Computed values

Crystal; Symmetry; Theory; Remark; Formation energy from the elements [eV per atom]
YGa3N4; R-3m; MACE-MPA-0 (machine-learned potential); -; -0.34
GdHgTl; P63/mmc; r2SCAN; doubtful: it includes the strain energy of another functional's geometry; -0.37
PbSi3C3Sn; P3m1; SevenNet-l3i5 (machine-learned potential); doubtful: it includes the strain energy of another functional's geometry; 0.02
Ga3P2Bi; I-4m2; PET-OMAD-S (machine-learned potential); -; -0.17